Simulation summary

With HSE06, we obtain for a Cd-for-Bi substitution in β-bismuth tetratitanate (1 in 6) a calculated widest gap near the Fermi level of 3.397 eV and a calculated gap between filled and empty levels of 0.000 eV. Experimentally, undoped Bi2Ti4O11 (monoclinic, C2/c) has an optical gap of 3.24 eV (powder, UV-Vis diffuse reflectance).

Calculations on AlGaBi2V4O16 [P1] with r2SCAN yield a calculated band gap of 2.17 eV.

Calculations on a neutral Mg-site vacancy (4-fold site) in Mg3CdSn2O8 [C2/m] (28-atom cell) with PBEsol (remark: doubtful: the moment doesn't fit the electron count, so bands are partly filled on this k-mesh) yield a net spin moment of the cell of 0.875 μB and a largest spin moment on one atom of 0.192 μB.

With PET-OMat-S (machine-learned potential), we obtain for In substituting for Al (9-fold site) in RuAl3 [P42/mnm] (1 in 24) a substitution energy of 0.75 eV.

Calculations on the (101) surface of Ti4Fe5Ga [P4/mmm] (5.7 Å film) with PBEsol yield a magnetic moment of 0.46 μB/atom.

With HISS, we obtain for a neutral Mo-site vacancy (next to 4 Al, 9 Mo and 1 Ti) in TiMo5Al2 [R-3m] (32-atom cell) a density of states within about 0.4 eV of the Fermi level of 0.536 states/eV per atom.

With r2SCAN+SOC, we obtain for Cl substituting for Te in MgHgTe2 [I-42d] (1 in 20) (remark: doubtful: it includes the strain energy of another functional's geometry) a substitution energy of -0.43 eV.

Calculations on an Au-for-Ta substitution in hexagonal tantalum disilicide (16.7% Au) with r2SCAN yield a lattice constant a of 4.756 Å, a lattice constant c of 6.748 Å, a mean distance from the doped site to its 10 nearest neighbours of 2.779 Å and a change in volume per atom of 1.552 %.